DFT results

Crystal & Space group & System & Theory & Remark & Result \\
\hline
gupeiite (Fe3Si) & - & (110) facet, 5.9 Å thick layer & GGA-PBE & - & mean distance to the nearest neighbour 2.410 Å; distance between the film's outermost nuclei 4.000 Å; shortest distance between two atoms 2.400 Å \\
(11-20)-oriented ordered GeS0.2Se0.4Te0.4 surface & R3m & 8.0 Å thick layer & GGA-PBEsol & - & mean distance to the nearest neighbour 2.597 Å; distance between the film's outermost nuclei 6.513 Å; shortest distance between two atoms 2.419 Å \\
SSb2SeTe & R3m & two-dimensional (2D) nanosheet, 2-layer & PBE+D3(BJ) & - & mean distance to the nearest neighbour 2.856 Å; height between the outermost atoms 16.38 Å; mean spacing of the layers 9.525 Å \\
Heusler VMn2Al & Fm-3m & (110) surface, 6.2 Å film & GGA-PBE & doubtful & mean distance to the nearest neighbour 2.501 Å; distance between the film's outermost nuclei 4.490 Å; shortest distance between two atoms 2.473 Å \\
(100)-oriented CdS2SeZn2 surface & Imm2 & 6.0 Å thick layer & GGA-PBE & - & mean distance to the nearest neighbour 2.380 Å; distance between the film's outermost nuclei 4.572 Å; shortest distance between two atoms 2.313 Å \\
(100)-oriented NbO4Ti surface & Cmmm & 13.4 Å thick layer & GGA-PBE & - & mean distance to the nearest neighbour 1.920 Å; distance between the film's outermost nuclei 12.92 Å; shortest distance between two atoms 1.822 Å \\
(110)-oriented Ni3Pt surface & P4/mmm & 3.7 Å thick layer & GGA-PBEsol & - & mean distance to the nearest neighbour 2.370 Å; distance between the film's outermost nuclei 1.924 Å; shortest distance between two atoms 2.319 Å \\
Hg & - & film, in (001) orientation,, ≈8 Å thick, Hg → Li substitution at the outermost Hg sites & GGA-PBE & - & mean distance to the nearest neighbour 2.834 Å; height between the outermost atoms 3.677 Å; distance from a replaced site to the nearest atom of the rest of the film 2.834 Å \\
(010)-oriented As2PTa3 surface & Imm2 & 5.1 Å thick layer & GGA-PBEsol & - & mean distance to the nearest neighbour 2.518 Å; distance between the film's outermost nuclei 3.788 Å; shortest distance between two atoms 2.448 Å \\
(0001)-oriented hexagonal AsRb3 surface & - & 5.4 Å thick layer & GGA-PBE & - & mean distance to the nearest neighbour 3.711 Å; distance between the film's outermost nuclei 3.857 Å; shortest distance between two atoms 3.565 Å \\
(11-20)-oriented AsGa2N surface & R3m & 5.4 Å thick layer & GGA-PBEsol & - & mean distance to the nearest neighbour 2.029 Å; distance between the film's outermost nuclei 4.357 Å; shortest distance between two atoms 1.867 Å \\
(10-10)-oriented AlMg surface & R-3m & 6.2 Å thick layer & GGA-PBE & - & mean distance to the nearest neighbour 2.864 Å; distance between the film's outermost nuclei 5.310 Å; shortest distance between two atoms 2.808 Å \\
Rb2Se3 & Cmc21 & (110) surface, 6.2 Å film & GGA-PBEsol & - & mean distance to the nearest neighbour 2.767 Å; distance between the film's outermost nuclei 5.077 Å; shortest distance between two atoms 2.392 Å \\
(110)-oriented B1 CsF surface & - & 8.5 Å thick layer & GGA-PBEsol & - & mean distance to the nearest neighbour 2.804 Å; distance between the film's outermost nuclei 6.324 Å; shortest distance between two atoms 2.803 Å \\
(001)-oriented bronze-phase O2Ti surface & - & 18.8 Å thick layer & GGA-PBEsol & - & mean distance to the nearest neighbour 1.852 Å; distance between the film's outermost nuclei 17.14 Å; shortest distance between two atoms 1.765 Å \\
(001)-oriented GeRh surface & Pnma & 13.0 Å thick layer & GGA-PBE & - & mean distance to the nearest neighbour 2.473 Å; distance between the film's outermost nuclei 11.72 Å; shortest distance between two atoms 2.453 Å \\
AuCuSn & - & film, in (001) orientation,, ≈13 Å thick, Sn → Sb substitution at the outermost Sn sites & GGA-PBEsol & - & mean distance to the nearest neighbour 2.701 Å; height between the outermost atoms 10.64 Å; distance from a replaced site to the nearest atom of the rest of the film 2.910 Å \\
(110)-oriented Heusler Ag2LiSn surface & Fm-3m & 6.9 Å thick layer & GGA-PBEsol & - & mean distance to the nearest neighbour 2.747 Å; distance between the film's outermost nuclei 5.030 Å; shortest distance between two atoms 2.674 Å \\
HfTiN & Cmmm & (010) surface, 7.5 Å film & GGA-PBEsol & - & mean distance to the nearest neighbour 2.106 Å; distance between the film's outermost nuclei 6.497 Å; shortest distance between two atoms 2.072 Å \\
(110)-oriented C2HfNb surface & P4/mmm & 6.9 Å thick layer & GGA-PBE & - & mean distance to the nearest neighbour 2.222 Å; distance between the film's outermost nuclei 4.595 Å; shortest distance between two atoms 2.104 Å \\
Pt2GeSi & Pmc21 & (010) surface, 18.2 Å film & GGA-PBE & - & mean distance to the nearest neighbour 2.430 Å; distance between the film's outermost nuclei 16.80 Å; shortest distance between two atoms 2.343 Å \\
(001)-oriented rock-salt NSc surface & - & 4.5 Å thick layer & GGA-PBEsol & - & mean distance to the nearest neighbour 2.119 Å; distance between the film's outermost nuclei 2.119 Å; shortest distance between two atoms 2.119 Å \\
(110)-oriented Si4TaTi surface & F222 & 8.3 Å thick layer & GGA-PBEsol & - & mean distance to the nearest neighbour 2.503 Å; distance between the film's outermost nuclei 7.237 Å; shortest distance between two atoms 2.461 Å \\
SeTeW & P63mc & two-dimensional (2D) nanosheet, 2-layer & rVV10 & - & mean distance to the nearest neighbour 2.645 Å; height between the outermost atoms 10.40 Å; mean spacing of the layers 6.870 Å \\